{"compound": "Ga4V2Ti", "space_group": "I4/mmm", "method": "DFT-HSE06", "N(E) within ~0.2 eV of EF [states/eV per atom]": 0.262, "shear modulus (VRH average) [GPa]": 96.34, "VRH-averaged elastic modulus E [GPa]": 237.1, "elastic stiffness c11 [GPa]": 258.6, "elastic stiffness c12 [GPa]": 128.1, "elastic stiffness c13 [GPa]": 67.01}
{"compound": "Ti4Ag", "space_group": "I4/mmm", "system": "using the AgAl4 cell parameters", "method": "DFT-HSE06", "N(E) within ~0.2 eV of EF [states/eV per atom]": 0.875}
{"compound": "AlCu2Ba", "space_group": "R-3m", "method": "DFT (LDA)", "N(E) within ~0.2 eV of EF [states/eV per atom]": 0.527, "avg. Fermi velocity vF [10⁵ m/s]": 5.520}
{"compound": "GaPdLi2", "space_group": "F-43m", "method": "DFT (LDA)", "N(E) within ~0.2 eV of EF [states/eV per atom]": 0.351, "avg. Fermi velocity vF [10⁵ m/s]": 8.703}
{"compound": "HfNb2C3", "space_group": "Immm", "system": "using the Nb2TiC3 cell parameters", "method": "DFT-HSE06", "N(E) within ~0.2 eV of EF [states/eV per atom]": 0.237}
{"compound": "palladium diantimonide", "space_group": "Pnnm", "system": "uniaxial [010] strain of +2.4%, laterally clamped", "method": "SCAN", "N(E) within ~0.2 eV of EF [states/eV per atom]": 0.374, "total energy per atom referenced to zero strain [meV atom⁻¹]": 7.651, "σ (uniaxial, tension positive) [GPa]": 4.150}
{"compound": "SnAuNi", "space_group": "I4/mmm", "system": "+0.75% strain applied along the [100] axis", "method": "DFT-HSE06", "N(E) within ~0.2 eV of EF [states/eV per atom]": 0.446, "total energy per atom referenced to zero strain [meV atom⁻¹]": 0.185, "σ (uniaxial, tension positive) [GPa]": 0.609}
{"compound": "Rh2CuAl3", "space_group": "P-3m1", "method": "rSCAN", "N(E) within ~0.2 eV of EF [states/eV per atom]": 0.440}
{"compound": "EuRhGa", "space_group": "P4/nmm", "method": "PBEsol+SOC", "N(E) within ~0.2 eV of EF [states/eV per atom]": 1.654, "highest spin magnetic moment among all atomic sites [Bohr magnetons]": 6.505, "maximum absolute site-resolved orbital moment m_orb [Bohr magnetons]": 0.429}
{"compound": "Zr2SSeTe2", "space_group": "P3m1", "method": "vdW-DF-cx", "N(E) within ~0.2 eV of EF [states/eV per atom]": 0.223}
{"compound": "Ti2ScN", "space_group": "Cmmm", "method": "r2SCAN+SOC", "N(E) within ~0.2 eV of EF [states/eV per atom]": 0.830, "avg. Fermi velocity vF [10⁵ m/s]": 2.665}
{"compound": "CuCaO2", "space_group": "P4/mmm", "system": "+2% strain applied along the [100] axis", "method": "DFT-r2SCAN", "N(E) within ~0.2 eV of EF [states/eV per atom]": 0.176, "avg. Fermi velocity vF [10⁵ m/s]": 6.722, "total energy per atom referenced to zero strain [meV atom⁻¹]": 3.393, "σ (uniaxial, tension positive) [GPa]": 4.560}
{"compound": "ZnBeB", "space_group": "F-43m", "method": "r2SCAN+SOC", "N(E) within ~0.2 eV of EF [states/eV per atom]": 0.256, "avg. Fermi velocity vF [10⁵ m/s]": 10.40, "orientationally averaged unscreened plasma frequency [eV]": 8.738, "ρ × λ (directional average) [10⁻¹⁶ Ω m²]": 6.979}
{"compound": "In4NP3", "space_group": "R3m", "system": "+3% biaxial strain parallel to (0001)", "method": "BEEF-vdW", "remark": "doubtful: the average over energy may be far from the value at the Fermi level itself, and can even change the other way", "N(E) within ~0.2 eV of EF [states/eV per atom]": 0.056}
{"compound": "Ga3Ir4Ge", "space_group": "P4/mmm", "method": "DFT-PBEsol", "N(E) within ~0.2 eV of EF [states/eV per atom]": 0.621}
{"compound": "Sn4InCo", "space_group": "P4/mmm", "method": "DFT-HSE06", "N(E) within ~0.2 eV of EF [states/eV per atom]": 0.579}
{"compound": "RhRu7", "space_group": "Fmm2", "method": "DFT-HSE06", "N(E) within ~0.2 eV of EF [states/eV per atom]": 0.664}
{"compound": "Ni2AlRu3", "space_group": "P3m1", "method": "DFT (LDA)", "N(E) within ~0.2 eV of EF [states/eV per atom]": 0.812}
{"compound": "Ni2FeMgC", "space_group": "P4/mmm", "system": "uniaxial [100] strain of -1.5%, laterally clamped", "method": "DFT-r2SCAN", "N(E) within ~0.2 eV of EF [states/eV per atom]": 0.548, "spin polarisation near the Fermi level [%]": 15.03, "highest spin magnetic moment among all atomic sites [Bohr magnetons]": 2.378}
{"compound": "CoHf2N", "space_group": "Cmcm", "system": "-1.6% strain applied along the [010] axis", "method": "HSEsol", "N(E) within ~0.2 eV of EF [states/eV per atom]": 0.333, "total energy per atom referenced to zero strain [meV atom⁻¹]": 3.075, "σ (uniaxial, tension positive) [GPa]": -4.667}
{"compound": "Zn2MgSrGe2", "space_group": "P-3m1", "method": "PBEsol+D3", "N(E) within ~0.2 eV of EF [states/eV per atom]": 0.177}
{"compound": "La2CdO2", "space_group": "I4/mmm", "system": "on the lattice of La2ZnO2", "method": "DFT-HSE06", "N(E) within ~0.2 eV of EF [states/eV per atom]": 0.388}
{"compound": "GaCuPd4As", "space_group": "P4/mmm", "method": "r2SCAN-L", "remark": "doubtful", "N(E) within ~0.2 eV of EF [states/eV per atom]": 0.503}
{"compound": "Bi3AuPt", "space_group": "P2_1/m", "method": "DFT-PBEsol", "N(E) within ~0.2 eV of EF [states/eV per atom]": 0.419}